According to DFT (PBEsol), ordered Ga0.375Al0.625 (Cmmm) has a lowest zone-center optical phonon frequency (negative if imaginary) of 72.27 1/cm, an electron-phonon coupling constant λ of 0.690 and an electron mean free path at 300 K of 10.72 nm.